We ran RPBE on ZnMgSeTe (P3m1) and found that its hole mass (harmonic mean over directions) is 0.380 m_e.
We ran LDA on trigonal ZrOS (zirconium oxide sulfide) (P3m1, No. 156) and found that its hole mass (harmonic mean over directions) is 0.460 m_e.
When trigonal Mg2ZnO3 (P-3m1, No. 164) (+1.6% strain along the [0001] axis, no transverse cell relaxation) is calculated with r2SCAN, the hole mass (harmonic mean over directions) is 1.103 m_e, the energy relative to the unstrained cell is 2.606 meV/atom and the uniaxial stress, positive in tension is 5.501 GPa.
We ran LDA on trigonal WMoS2Se2 (P3m1, No. 156) (uniaxially strained by -1% along [11-20]) and found that its hole mass (harmonic mean over directions) is 0.781 m_e, its energy relative to the unstrained cell is 1.225 meV/atom and its uniaxial stress, positive in tension is -2.202 GPa.
We ran PBEsol on tetragonal Sr3Hf2ZrO9 (P4/mmm, No. 123) (biaxially strained by +3% in the (001) plane) (remark: doubtful) and found that its hole mass (harmonic mean over directions) is 1.289 m_e.
We ran GFN1-xTB (tight binding) on orthorhombic ordered W0.25Mo0.75S2 (Pmm2, No. 25) ((010)-plane biaxial strain: +2.4%, cell clamped out of plane) (remark: doubtful: it relaxed to a cell whose proportions differ from the given one's by over 8%) and found that its hole mass (harmonic mean over directions) is 0.903 m_e, its energy relative to the unstrained cell is 12.34 meV/atom and its mean in-plane stress, positive in tension is 4.476 GPa.
When orthorhombic LuHfNO2 (Pmma, No. 51) is calculated with mBJ, the hole mass (harmonic mean over directions) is 0.637 m_e.
We ran LDA (VWN) on CdLa2P2Te (P-6m2) and found that its hole mass (harmonic mean over directions) is 0.486 m_e.